Compound	Space group	Case	Method	Remark	Result
zircon (ZrSiO4)	-	zirconium monovacancy, charge -3, spin 1/2, about Cs symmetry, nucleus: O with 1 Si at 1.69 Å and 1 Zr at 2.37 Å, with the most spin	DFT-HSE06	this charge is never the stable one; the state is in doubt	N_p↑ − N_p↓ in the atom's PAW sphere 0.698 electrons
dissociation step *CHCHCHCHCHC → *CHCHCH + *CHCHC on the (100) facet of TiN terminated by both N and Ti	-	-	RPBE//rev-vdW-DF2	the saddle has no imaginary mode on a rigid slab	barrier height from the adsorbed reactant to the transition state 2.12 eV
β-Si3N4	P63/m	B on Si's site next to a vacancy of N, charge -1, spin 1/2, on the N site with 3 Si at a mean 1.73 Å, about Cs symmetry, nucleus: Si with 3 N at 1.81 to 1.83 Å, with the most spin, mean of 2 alike	r²SCAN on HSE06 geometries	this charge is never the stable one	Voronoi atomic spin population ρ 0.303 electrons
Ni(dmap)2 + H → Ni(CH3N(CH3)CHCH(CH3)O)(dmap) + H2 (abstraction, gas phase)	-	dmap: 1-dimethylamino-2-propoxide	r²SCAN-D4//ωB97X-D3(BJ) (ωB97X-V for some structures)	the same calculation in ωB97M-V missed its lab check on transition metals' reaction enthalpies; spin-contaminated	molar reaction enthalpy Δ_rH at T = 298 K -86.7 kJ mol⁻¹
(2×2)-O/Ru(0001) (0.25 ML, hcp hollow)	-	C atom (bonded to 3 H and N; one of 2 alike) of intact adsorbed SiH3(NMe2), adsorption density 0.99 nm⁻²	RPBE ΔSCF on r²SCAN+rVV10 geometries	not checked against measurements; at best metastable, as a reacted form is lower	core-level C 1s binding-energy shift (relative to C bonded to 3 H and N in gaseous SiH3(NMe2), after adding the adsorbate-free surface's work function) -1.10 eV
amorphous multicomponent oxide with In, Ga and Zn cations in a mole ratio of 2:1:2	-	O atom (bonded to 2 In, 1 Ga and 1 Zn; 3.45 Å from the defect) at an O vacancy (charge 0; the missing O was bonded to 2 In and 2 Zn; nearest metals In at 2.0 Å, In at 2.2 Å, Zn at 2.6 Å, Zn at 3.1 Å and In at 3.7 Å)	DFT-r2SCAN	such values missed their lab check; a learned potential made the glass; it may ionize in a larger cell	nuclear quadrupole coupling constant C_Q of ¹⁷O -0.70 MHz; η_Q 0.58
gaseous MoClI	-	name: chloroiodomolybdenum	ωB97M-V//ωB97X-D3(BJ)	-	ground-state 2S + 1 value 5
monoclinic HfO2	P2_1/c	lithium on the hafnium site, in the q = -1 charge state	DFT-r2SCAN	such values missed their lab check, which had only other elements; the frozen core may make Hf's shifts 10 to 20% too large	initial-state Hf 4f BE shift vs. pristine bulk (one atom at 3.2 Å from the defect center, lower-valued of 2 distinct environments there) -0.39 eV; initial-state Hf 4f core-level binding energy shift relative to the pristine crystal for an atom 3.2 Å from the defect center (higher value of 2 inequivalent site types at that distance) -0.14 eV; initial-state Hf 4f BE shift vs. pristine bulk (one atom at 3.5 Å from the defect center, lower-valued of 2 distinct environments there) -0.35 eV; initial-state Hf 4f core-level binding energy shift relative to the pristine crystal for an atom 3.5 Å from the defect center (higher value of 2 inequivalent site types at that distance) -0.27 eV; initial-state ΔBE(Hf 4f) vs. defect-free crystal (single atom at r = 3.6 Å from defect center) -0.49 eV; initial-state ΔBE(Hf 4f) vs. defect-free crystal (single atom at r = 3.7 Å from defect center) -0.08 eV
gaseous AlCl(OPh)	-	name: chloro(phenoxo)aluminium	ωB97M-V//ωB97X-D3(BJ)	not checked against measurements	adiabatic electron affinity (AEA) 2.39 eV
a-Si:H with C_H = 10 at.% (simulation cell: H12Si108)	-	reaction Si-H + HF → Si-F + H2 of one molecule with one Si-H bond, at one 1.5 Å bond picked as typical, with the attacked Si bonded to H at 1.50, Si at 2.30, Si at 2.30 and Si at 2.36 Å, and the leaving H to 1 Si, at the transition state	r²SCAN+rVV10	a learned potential made the glass	Bader charge on the attacked Si atom 0.42 e; Bader charge of the leaving hydrogen -0.45 e; Bader charge q of the F from the incoming molecule -0.77 e; Bader charge q(H) of the transferred atom 0.41 e
hydrogen-passivated Si0.5Ge0.5(100)-2×1 surface (one H on each dimer atom)	-	Cl atom (bonded to Al; one of 3 alike) of intact adsorbed AlCl3, adsorption density 0.82 nm⁻²	PBEsol ΔSCF on r²SCAN+rVV10 geometries	its lab check passed, but had no case like this; one random arrangement of the alloy	Cl 2p3/2 BE (vs. E_vac of the adsorbate-free surface, one-point calibration to experiment) 203.81 eV
fluorinated β-Ga2O3(010) with 11.6×10¹⁴ F/cm²	-	ligand transfer F* + Hhfac → hfac* + HF, which hands hfac to a top Ga atom (originally bonded to 3 F and 2 O), in-plane supercell area: 1.37 nm2	transition-state theory on rev-vdW-DF2//r²SCAN+rVV10	r2SCAN+rVV10 missed its lab check on barriers; a lower path may exist; the products lie above the transition state; the surface is metastable, as it has a lower form	log10 of the surface reaction rate constant in s⁻¹ at 150 °C, from the adsorbed state 4.5; log10 of the surface reaction rate constant in s⁻¹ at 250 °C, from the adsorbed state 6.0; log10 of the surface reaction rate constant in s⁻¹ at 350 °C, from the adsorbed state 7.0
bare (001) face of TiSi2 in the C54 structure (Strukturbericht notation)	-	reaction C4H10O3P* → C4H10O2P* + O* at a full inhibitor layer of butylphosphonic acid (bound by BuPO3H2 → PC4H10O3* + H*; 3.8 per nm²), 1.57 nm² periodic slab model	r²SCAN+rVV10	this method missed its lab check on layers' densities and losses; the products may lie far above their lowest places; the slab has a lower form	reaction energy with products adsorbed 0.39 eV
polar o-ZrO2 with 6.25% of the cations replaced by Ga and 1.56% of the O sites left vacant as compensation	-	(001)-oriented film at +1% biaxial strain, single Zr30Ga2O63 special quasirandom structure	DFT-r2SCAN	not checked against measurements	ε_r^S (static, mean) 29.7; static relative permittivity ε_r along the film normal at constant strain 35.9; average high-frequency dielectric constant ε_∞ 4.95; static dielectric constant along the long a axis at fixed strain 21.7; κ along b (static, fixed strain) 31.5; static relative permittivity ε_r along the polar c-axis at constant strain 35.9
Al-doped rutile TiO2 with 2 Al replacing Ti and 1 O vacancy per 16 formula units	-	lowest arrangement found, (001) film at -1% biaxial strain, space group Fmm2, the ideal rutile cell's axes a ≤ b	DFT (LDA)	not checked against measurements; the rutile cell can't hold a distortion that may lower it; functionals disagree on whether it's polar; undoped rutile TiO2 comes out much too soft; includes local shifts around the defects	mean Ti polar displacement along the a axis 0.033 Å; average Ti polar off-centering along b 0.033 Å; mean polar off-centring of titanium along the c axis 0.000 Å
amorphous multicomponent oxide with In, Ga and Zn cations in a mole ratio of 3:1:1	-	In atom (bonded to 5 O; 3.47 Å from the defect) at an O vacancy (charge +2; the missing O was bonded to 2 In and 2 Zn; nearest metals Zn at 2.2 Å, In at 2.4 Å, In at 2.5 Å, Zn at 2.7 Å and Ga at 3.4 Å)	DFT-r2SCAN	such values missed their lab check, which had only other elements; a learned potential made the glass	¹¹⁵In NMR quadrupolar coupling parameter C_Q 208 MHz; η_Q 0.60